Calculated properties

Crystal; Symmetry; System; Method; Remark; Result
Cd3 Mg1 S3 Se1; Cm; (010) surface, slab thickness = 4.1 Å; r²SCAN; -; surface energy 0.4 J/m²
Co2 Mn1; Cmcm; (010) surface, slab thickness = 6.3 Å; HSE; doubtful; net magnetic moment 2.5 μB per atom
Al3 Ir1; P6₃/mmc; Sn_Ir center, 25% Sn doping; r²SCAN; -; density of states within about 0.4 eV of the Fermi level 0.187 states/eV per atom
Al3 Co2 Ti3; P6̄2m; (101̄0) surface, slab thickness = 5.8 Å; r²SCAN; -; surface energy 2.5 J/m²
CsPdBr3; C2/c; -; PET-OMAD-S (machine-learned potential); -; bulk modulus 10 GPa
Ag1 Au8 In2; Immm; -; PET-MAD-S 1.6 (machine-learned potential); -; lowest optical phonon at the zone centre (negative if imaginary) 41.76 cm⁻¹
Co1 Cu1 Sc1 Sn1; F4̄3m; V_Cu (q = 0) center, 32 atoms per supercell; GGA-PBEsol; doubtful: the cells may differ in a second way, such as a distortion that only some of them made, so their differences needn't come from the stated change; density of states within about 0.4 eV of the Fermi level 0.743 states/eV per atom
Co2FeSi; Fm-3m; W substituting for Si, 1 in 8; GGA-PBEsol; -; substitution energy 2.0 eV
Li2ZnSnS4; Pc; Au substituting for Zn, 25% Au; TASK; -; "net spin moment of the cell 1 μB; largest spin moment on one atom 0.313 μB"
Cd2HgS2Te; I-4m2; P substituting for Te, 1 in 5; GGA-PBEsol; doubtful; "net spin moment of the cell 0.498 μB; largest spin moment on one atom 0.108 μB"
Au1 Hf1 N1; R3̄m; Ag_Au center, 1 of 8 replaced; r2SCAN+SOC; -; substitution energy 0.6 eV
GeSi7C2; R3m; neutral C vacancy (next to 3 Ge and 1 Si), 30-atom cell, from the pure elements; GGA-PBEsol; -; formation energy -0.5 eV